CeRh4Zn3 (space group No. 166) was studied in r2SCAN, harmonic, where its r2SCAN maximum zone-center phonon frequency without the nonanalytic correction equals 225 1/cm, its r²SCAN minimum phonon frequency (negative if imaginary, otherwise set to 0) equals -14 1/cm, its r2SCAN frequency of the lowest optical mode at Γ (negative values denote imaginary frequencies) equals 62 1/cm, its ω_max (r2SCAN) equals 228 1/cm and its softest cell-doubling zone-boundary phonon in r2SCAN (imaginary frequencies given as negative) equals -14 1/cm.